Relaxed structures from a DFT study of the gas-phase oxidative addition Rh(C2H4)(acac) + N2H4 → Rh(C2H4)(acac)(NH2)2; acac: acetylacetonate

They can include metastable forms and fragments. Learned potentials proposed many of the starting structures.

A free molecule (7 C, 15 H, 2 N, 2 O and 1 Rh atoms, singlet), relaxed in ωB97X-D3(BJ):
27
pbc="F F F"
Rh -1.033 -0.743 -0.139
C -3.088 -0.427 0.541
H -3.512 -1.419 0.715
H -3.034 0.221 1.418
C -2.944 0.092 -0.728
H -3.236 -0.487 -1.609
H -2.761 1.16 -0.876
C 3.219 -1.266 -0.52
H 3.333 -2.022 0.273
H 3.212 -1.801 -1.482
H 4.071 -0.575 -0.493
C 1.893 -0.564 -0.343
O 0.888 -1.349 -0.351
C 1.877 0.832 -0.196
H 2.846 1.331 -0.207
C 0.739 1.664 -0.081
C 0.944 3.16 0.013
H 2.004 3.445 0.006
H 0.432 3.643 -0.833
H 0.471 3.529 0.935
O -0.467 1.286 -0.054
N -0.72 -0.648 1.814
H 0.285 -0.806 1.898
H -0.832 0.331 2.081
N -1.498 -2.491 -0.717
H -0.735 -3.157 -0.648
H -2.356 -2.941 -0.419

The reactants' complex (7 C, 15 H, 2 N, 2 O and 1 Rh atoms, singlet), relaxed in ωB97X-D3(BJ):
27
pbc="F F F"
Rh -0.315 0.995 0.275
C -2.039 2.069 0.693
H -2.919 1.464 0.45
H -2.046 3.071 0.243
C -1.322 1.824 1.884
H -0.765 2.634 2.377
H -1.645 1.029 2.565
C 2.321 -1.71 -1.888
H 2.275 -2.787 -2.095
H 3.255 -1.482 -1.351
H 2.348 -1.157 -2.84
C 1.147 -1.221 -1.068
O 1.163 0.029 -0.807
C 0.167 -2.138 -0.667
H 0.308 -3.174 -0.976
C -0.985 -1.859 0.107
C -1.919 -2.998 0.455
H -2.931 -2.755 0.097
H -1.599 -3.956 0.024
H -1.974 -3.093 1.551
O -1.334 -0.731 0.559
N 2.201 2.603 0.142
H 2.431 1.738 -0.348
H 2.314 2.356 1.123
N 0.762 2.716 -0.041
H 0.461 3.497 0.537
H 0.638 3.038 -0.999
